First-principles data

With r2SCAN+rVV10, we obtain for wz-GaN:Sr,Hf with 25% Sr and 25% Hf as percentages of all cation sites (zero stress, one Ga<sub>24</sub>Sr<sub>12</sub>Hf<sub>12</sub>N<sub>48</sub> special quasirandom structure (SQS)) a mean BEC of Ga perpendicular to c of 2.78 e, an average Born effective charge of Ga along the c axis of 2.86 e, a mean BEC of Sr perpendicular to c of 2.33 e, an average Born effective charge of Sr along the c axis of 2.39 e, a mean BEC of Hf perpendicular to c of 3.47 e and an average Born effective charge of Hf along the c axis of 3.64 e.

With r2SCAN+rVV10, we obtain for In-doped wurtzite GaN with In on 16.7% of cation sites ((0001) epitaxial film, -2% biaxial strain, alloy modeled by one Ga<sub>40</sub>In<sub>8</sub>N<sub>48</sub> SQS) a mean BEC of Ga perpendicular to c of 2.63 e, an average Born effective charge of Ga along the c axis of 2.79 e, a mean BEC of In perpendicular to c of 2.74 e, an average Born effective charge of In along the c axis of 2.91 e, a mean BEC of N perpendicular to c of -2.65 e and an average Born effective charge of N along the c axis of -2.81 e.

Calculations on Lu-doped wurtzite GaN with Lu on 33.3% of cation sites (zero stress, one Ga<sub>32</sub>Lu<sub>16</sub>N<sub>48</sub> special quasirandom structure (SQS)) with r2SCAN+rVV10 yield a mean BEC of Ga perpendicular to c of 2.72 e, an average Born effective charge of Ga along the c axis of 2.80 e, a mean BEC of Lu perpendicular to c of 2.84 e, an average Born effective charge of Lu along the c axis of 3.18 e, a mean BEC of N perpendicular to c of -2.76 e and an average Born effective charge of N along the c axis of -2.93 e.

Calculations on wz-GaN:Mg,Ti with 25% Mg and 25% Ti as percentages of all cation sites (zero stress, one Ga<sub>24</sub>Mg<sub>12</sub>Ti<sub>12</sub>N<sub>48</sub> special quasirandom structure (SQS)) with r2SCAN+rVV10 yield a mean BEC of Ga perpendicular to c of 2.77 e, an average Born effective charge of Ga along the c axis of 2.88 e, a mean BEC of Mg perpendicular to c of 1.96 e, an average Born effective charge of Mg along the c axis of 2.10 e, a mean BEC of Ti perpendicular to c of 3.49 e and an average Born effective charge of Ti along the c axis of 3.71 e.

Calculations on wz-GaN:Mg,Nb with 33.3% Mg and 16.7% Nb as percentages of all cation sites (zero stress, one Ga<sub>24</sub>Mg<sub>16</sub>Nb<sub>8</sub>N<sub>48</sub> special quasirandom structure (SQS)) with r2SCAN+rVV10 yield a mean BEC of Ga perpendicular to c of 2.78 e, an average Born effective charge of Ga along the c axis of 2.83 e, a mean BEC of Nb perpendicular to c of 4.05 e, an average Born effective charge of Nb along the c axis of 4.40 e, a mean BEC of Mg perpendicular to c of 1.85 e and an average Born effective charge of Mg along the c axis of 2.12 e.

With r2SCAN+rVV10, we obtain for wz-GaN:Li,Zr with 4.17% Li and 8.33% Zr as percentages of all cation sites (zero stress, one Ga<sub>42</sub>Zr<sub>4</sub>Li<sub>2</sub>N<sub>48</sub> special quasirandom structure (SQS)) a mean BEC of Ga perpendicular to c of 2.67 e, an average Born effective charge of Ga along the c axis of 2.79 e, a mean BEC of Zr perpendicular to c of 3.86 e, an average Born effective charge of Zr along the c axis of 4.31 e, a mean BEC of Li perpendicular to c of 0.94 e and an average Born effective charge of Li along the c axis of 1.00 e.

Calculations on Fe-doped wurtzite GaN with Fe on 8.33% of cation sites (zero stress, one Ga<sub>44</sub>Fe<sub>4</sub>N<sub>48</sub> special quasirandom structure (SQS)) with r2SCAN+rVV10 yield a mean BEC of Ga perpendicular to c of 2.67 e, an average Born effective charge of Ga along the c axis of 2.80 e, a mean BEC of Fe perpendicular to c of 2.26 e, an average Born effective charge of Fe along the c axis of 2.53 e, a mean BEC of N perpendicular to c of -2.63 e and an average Born effective charge of N along the c axis of -2.77 e.

Calculations on Ga-doped polar orthorhombic ZrO<sub>2</sub> (Pca2₁) with Ga on 6.25% of cation sites and charge-compensating vacancies on 1.56% of O sites ((111) epitaxial film, +2% biaxial strain, alloy modeled by one Zr<sub>30</sub>Ga<sub>2</sub>O<sub>63</sub> SQS) with r2SCAN+rVV10 yield an average Z*<sub>Born</sub>(Ga) of 3.49 e, an average Z*<sub>Born</sub>(Zr) of 5.33 e and an average Z*<sub>Born</sub>(O) of -2.65 e.

Calculations on In-doped wurtzite GaN with In on 8.33% of cation sites ((0001) epitaxial film, -1% biaxial strain, alloy modeled by one Ga<sub>44</sub>In<sub>4</sub>N<sub>48</sub> SQS) with r2SCAN+rVV10 yield a mean BEC of Ga perpendicular to c of 2.63 e, an average Born effective charge of Ga along the c axis of 2.78 e, a mean BEC of In perpendicular to c of 2.74 e, an average Born effective charge of In along the c axis of 2.89 e, a mean BEC of N perpendicular to c of -2.64 e and an average Born effective charge of N along the c axis of -2.79 e.

With r2SCAN+rVV10, we obtain for Hf<sub>0.5</sub>Zr<sub>0.5</sub>O<sub>2</sub> (polar orthorhombic, No. 29) doped with Ga and Ta on 3.12% and 3.12% of the cation sites respectively (zero stress, one Hf<sub>15</sub>Zr<sub>15</sub>GaTaO<sub>64</sub> special quasirandom structure (SQS)) an average Z*<sub>Born</sub>(Ga) of 3.67 e, an average Z*<sub>Born</sub>(Hf) of 5.25 e, an average Z*<sub>Born</sub>(Zr) of 5.32 e, an average Z*<sub>Born</sub>(Ta) of 6.27 e and an average Z*<sub>Born</sub>(O) of -2.63 e.

With r2SCAN+rVV10, we obtain for Sc-doped wurtzite GaN with Sc on 25% of cation sites ((0001) epitaxial film, +3% biaxial strain, alloy modeled by one Ga<sub>36</sub>Sc<sub>12</sub>N<sub>48</sub> SQS) a mean BEC of Ga perpendicular to c of 2.73 e, an average Born effective charge of Ga along the c axis of 2.82 e, a mean BEC of Sc perpendicular to c of 2.98 e, an average Born effective charge of Sc along the c axis of 3.46 e, a mean BEC of N perpendicular to c of -2.80 e and an average Born effective charge of N along the c axis of -2.98 e.

Calculations on cation-anion co-doped m-ZrO<sub>2</sub> (P21/c), Ga on 6.25% of cation sites, F on 3.12% of anion sites (zero stress, one Zr<sub>30</sub>Ga<sub>2</sub>O<sub>62</sub>F<sub>2</sub> special quasirandom structure (SQS)) with r2SCAN+rVV10 yield an average Z*<sub>Born</sub>(Ga) of 3.57 e, an average Z*<sub>Born</sub>(Zr) of 5.26 e, an average Z*<sub>Born</sub>(O) of -2.61 e and an average Z*<sub>Born</sub>(F) of -1.53 e.